Calculated properties

RPBE run on niobium(II) oxide (NbO) [Pm3̄m], (100) surface plane, slab: large finished: DFT (RPBE) adsorption energy for F* = -2.134 eV
r2SCAN meta-GGA run on nickel rhodium boride (Ni₂RhB) [Cmcm] (remark: the magnetic order is undecided) finished: net magnetic moment μ = 0.14 μ_B/atom
r2SCAN meta-GGA run on hafnium zirconium oxide (Hf₆Zr₃O) [Cmc2₁], (110) surface plane finished: surface energy per unit area = 2.00 J m⁻²
r²SCAN+rVV10 run on lanthanum yttrium scandium telluride (LaYSc₂Te₆) [P2₁/c] finished: mass density = 5.55 g/cm³, cohesion energy = 4.79 eV/atom
r²SCAN+rVV10 run on ordered CdSe₀.₂S₀.₈ [Cmc2₁], neutral missing selenium atom, selenium chemical potential at its upper limit finished: ΔEf = 2.91 eV
r2SCAN meta-GGA run on Al₂Ba₄Te₂S₅(100) slab [P4/mbm] finished: surface energy per unit area = 0.46 J m⁻²
r2SCAN meta-GGA run on titanium niobium carbide (Ti₅NbC₃) [C2/m] finished: ΔEf = -0.70 eV/atom
r²SCANh run on chromium tin oxide (CrSn₇O₁₆) [R3̄] (remark: the magnetic order is undecided) finished: net magnetic moment μ = 0.08 μ_B/atom